Formula; Space group; Method; Remark; ΔH_f [eV atom⁻¹]
AuCu2Al; P21/m; GGA-PBEsol; -; -0.2
MnBSn; P21/m, #11; HSE06; doubtful: the cells may be in different spin or electronic states, so their differences needn't come from the stated change; 0.9
YGaS3; Pnma, #62; r²SCAN; -; -1.5
Co4CuAl3; P4mm, #99; r²SCAN; -; -0.2
CaPd5AlGa; Cmcm, #63; GGA-PBEsol; -; -0.7
Cu2AuSn; P4/mmm; GGA-PBEsol; -; 0.0
MgZnGa4O8; Amm2; GGA-PBEsol; -; -1.9
SnSiMn6Ge4; P6/mmm; MACE-MPA-0 (machine-learned potential); -; -0.1
Ir7Al3; C2/m, #12; MACE-MPA-0 (machine-learned potential); -; -0.4
TbMn4Au; F-43m, #216; SevenNet-0 (machine-learned potential); not the ground state; 0.1
Pb2ZnSnSe2S2; Pm, #6; GGA-PBEsol; -; -0.5
TaNb2Si6; P1, #1; GGA-PBEsol; -; -0.6
C22H24Te4; P-1, #2; r²SCAN+D3(BJ); -; 0.0
HfZr2C2; Immm, #71; r²SCAN+rVV10; doubtful: it includes the strain energy of another functional's geometry; -0.9
CdNi5; Cmmm, #65; rVV10; -; 0.1
cubic perovskite SrNbO3; -; BLYP; -; -3.0
ordered ZrTa1.5Nb0.5N; P4mm, #99; r²SCAN+SOC; -; -0.9
Sc3Ir2Ag3; P-62m, #189; SevenNet-l3i5 (machine-learned potential); -; -0.6
C20H28S4; P-1; TM; doubtful: it includes the strain energy of another functional's geometry; -0.1
Sn3TeSe5; R3, #146; r²SCAN-L; doubtful: it includes the strain energy of another functional's geometry; -0.4
WMo2Co2; I4mm, #107; PET-OMat-S (machine-learned potential); -; 0.1
In4Al3N2P5; R3m, #160; r²SCAN; -; -0.4
ordered ReCoPdGa0.5Al0.5; P-4m2, #115; HSE06; doubtful; 0.0
K2Mg2SbBi; P4mm, #99; GGA-PBEsol; -; -0.5
ZnCoTe2; P-4m2, #115; r²SCAN+rVV10; -; -0.1
ScZr4TiPb4; P4/m, #83; LDA; -; -0.2
LiSeO4; P-1, #2; MACE-MPA-0+D3(BJ) (machine-learned potential); -; -1.1
RbClF6; R-3m; HSE06; -; -1.1
Sr2SnCl8; C2/m, #12; GGA-PBEsol; -; -1.8
SnVS2Se2; P-3m1, #164; rMS-RPBEl; doubtful: it includes the strain energy of another functional's geometry; -0.4
In3Se2S; Immm, #71; r²SCAN; -; -0.5
BaAu2Si; R3m, #160; vdW-DF2; doubtful: it includes the strain energy of another functional's geometry; -0.3